Computed values

As1 Cl1 Cu1 In1 (space group I2₁2₁2₁) by PBEsol (remark: doubtful) => DOS within ~0.2 eV of E_F 0.019 states/eV per atom
Eu1 Ge1 Rh1 (space group P2₁3) by PBE+U => highest spin magnetic moment among all atomic sites 6.740 Bohr magnetons